At the ωB97M-V/SMD//B3LYP-D4 with no outer waters level, the water-solvated [Pb(C5H7O2)(OH)] complex (distorted trigonal pyramidal, singlet, ligand bound by 2 carbonyl O; ligand, in any protonation state: acetylacetonate) shows a Wiberg bond order from Pb to the ligand's carbonyl O of 0.35 and a Wiberg bond order from Pb to hydroxide of 0.58.